Simulation summary

formula, symmetry, theory, remark, result
NiO2, Pa-3, r2SCAN+rVV10, -, volume 8.8 Å³ per atom
AlZn2Si2N5, No. 20, DFT-PBE, -, bulk modulus 196 GPa
AuTlTe2, No. 127, r2SCAN+rVV10, -, volume 31.5 Å³ per atom
Cu3CaBa4O8, No. 139, DFT-r2SCAN, the magnetic order is undecided, magnetic moment 0.00 μB per atom